{"compound": "NiSi64", "space_group": "R-3m", "system": "O at an interstitial site (O_i)", "method": "r²SCAN", "remark": "with the framework broken", "binding energy of one added O atom [eV]": 2.82}
{"compound": "zinc-blende ZnS", "space_group": "F-43m", "method": "the study of doping limits (r2SCAN+rVV10, against HSE06's band edges)", "p-type doping limit above the valence-band top [eV]": -0.41, "n-type doping limit below the conduction-band bottom [eV]": 0.19}
{"compound": "InTa3O9", "space_group": "P21/m", "system": "substitutional F on the O site (F_O)", "method": "a hydrogen-like model (on r2SCAN's band mass)", "remark": "a hydrogen-like estimate", "defect's donor level by HSE06, below the conduction-band bottom [eV]": 0.00, "defect's deepest level by HSE06, from the nearer band edge [eV]": 0.00}
{"compound": "La3Nd2Sn4", "space_group": "P21/c", "method": "r2SCAN+rVV10", "shear modulus [GPa]": 27, "Young's modulus [GPa]": 70}